We ran r²SCAN on the (10-10) surface of Nb3Ge2 (P63/mcm) and found that its work function φ is 4.63 eV.
We ran r2SCAN+rVV10 on YNi₂Ga (#194) and found that its magnetization M is 0.00 μB/atom.
We ran r2SCAN+U on ErMoF₆ (#149) (remark: 4f moments left out; the magnetic order is undecided) and found that its magnetization M is 0.38 μB/atom.
When a Cl interstitial in NaCl-type InAs is calculated with r²SCAN, the ΔM_tot of the cell on adding one Cl atom is 0.00 μB.
When Sc₄GeTe₃ (#65) is calculated with r²SCAN, the heat of formation is -1.27 eV atom⁻¹.
We ran r²SCAN on Ba₂₄Hf₅VO₃₆ (#2) (remark: the magnetic order is undecided) and found that its magnetization M is 0.02 μB/atom.
We ran r2SCAN+rVV10 on ordered K₀.₅Na₀.₅S (#189) and found that its magnetization M is 0.00 μB/atom.
We ran r²SCAN on the (041) surface of Ac7Rh5 (Cmcm) and found that its surface formation energy is 0.64 J m⁻².